Compound; Space group; System; Theory; Remark; Result
Al1 Ga2 Mg3; -; (010) film, about 7 Å thick ({001} on the underlying tetragonal axes); LDA; -; DOS within ~0.2 eV of E_F 0.420 states/eV per atom
Cu6 Nb1 Te8 W1; P-4m2; -; HSE; -; DOS within ~0.4 eV of E_F 0.431 states/eV per atom
L12 Pt₃Sn; Pm-3m; Ge incorporated on the Sn sublattice, 1 in 8; HSE; doubtful: it includes the strain energy of another functional's geometry; ΔE_sub 0.82 eV
N2 V1 Zr1; I4₁/amd; Cr incorporated on the vanadium sublattice, 1 in 8; PBEsol+DMFT; not the ground state; "largest long-lived d-shell local moment in the paramagnetic state 2.655 μB; largest unscreened (instantaneous) d-shell local moment 2.899 μB"
Cl1 Sb1 Se1; P2₁/m; sheet, 3 layers; PBEsol+D3(BJ); -; ionisation energy 5.96 eV
Co3CuN; Pm-3m; neutral Cu vacancy, 35-atom cell; GGA-PBEsol; -; "DOS within ~0.4 eV of E_F 1.132 states/eV per atom; degree of spin polarisation around E_F -50.89 %; total spin magnetic moment of the cell 27.98 μB; maximum atom-resolved spin moment 1.298 μB"
BaMgF₄ (barium magnesium fluoride); Cmc2₁; (010) slab, 7.3 Å film; HSE12; -; conduction band minimum below the vacuum level 0.95 eV
Ag3 Ni1 Pd4; Fmmm; -; r²SCAN; -; magnetization M 0.15 μB per atom
Ca1 S1 Se1 Y1; R3m; -; MACE-MPA-0 (machine-learned potential); -; K_0 66 GPa
Al5 Co1 Cu3 Ni1; P4mm; Ga incorporated on the Al sublattice (site 5 of 5), 1 in 20; r²SCAN; -; "unit-cell parameter a 2.911 Å; c-axis length 14.60 Å; average distance from the impurity site to the 14 nearest atoms 2.687 Å; change in average atomic volume 0.049 %"
Cu1 F8 Sr2; C2/m; -; r2SCAN0; -; "maximum atom-resolved spin moment 0.744 μB; median of the energy distribution of optical transitions 5.560 eV"
Ag1 Au1 Cl2 Cs2 F4; Fmmm; -; GGA-PBEsol; doubtful: the gap is so narrow that the bands may be inverted; hole effective mass (harmonic mean over directions) 0.245 m0